Within optB86b-vdW, a neutral Al vacancy (site 2 of 3) in YAl3O6 in R3 (40-atom cell) is found to have a total spin magnetic moment of the cell of 3 μ_B and a largest single-site spin moment (m$_{max}$) of 0.317 μ_B.
A two-dimensional structure of thallium(I) oxide in R$\bar{3}$m, No. 166 (layer count 4) was studied in r2SCAN+rVV10, where its computed band gap E$_g$ equals 0.97 eV.
Sb$_{Te}$ in a sheet of WSTe (with 25% antimony) was studied in PBE+D3(BJ) (remark: doubtful), where its work function Φ equals 5.53 eV.
Within PET-MAD-S 1.6 (machine-learned potential), Sn$_4$Ge$_8$SeS$_3$Te$_8$ in P3m1, No. 156 is found to have a ΔE$_f$ of -0.16 eV per atom.